Ir(cyclo[C(CH2)CHCHCHCH])(chd) adsorbed on Ir(211) (chd: 1,3-cyclohexadiene) was studied in rev-vdW-DF2 (remark: this method missed its lab check; a pose with a barely broken bond is lower; some starts fell apart, so it may be short-lived), where its formation energy (against Ir(s), CH4(g) and H2(g)) equals 8.30 eV.